First-principles data

Crystal & System & Theory & Remark & Result \\
\hline
monoclinic HfO2(010) between W(110) electrodes & O atom (bonded to 3 Hf at 2.03 to 2.15 Å; 4.4 Å into the monoclinic HfO2(010) from the electrode's outer plane) in a stack & r2SCAN ΔSCF & atoms' shifts narrowly missed their lab check; one small model of the interface; the shift's zero is unsure by a few tenths of an eV & O 1s binding energy shift relative to the average in monoclinic HfO₂(010) at 3 to 5.5 Å from the metal 0.01 eV \\
oxygen vacancy in TiN(001)/amorphous ZrO₂/TiN(001) capacitor stack with 5.2 nm⁻² of additional oxygen & interface 2, a-ZrO₂ side, 9.6 Å from the electrode's surface plane, site bonded to 3 Zr, 8.6×10¹³ /cm² & LAK & one site in one model; only metastable here & q at E_F of the electrode 1 e; number of electrons the electrode gains from the defect, from Bader analysis 0.32 \\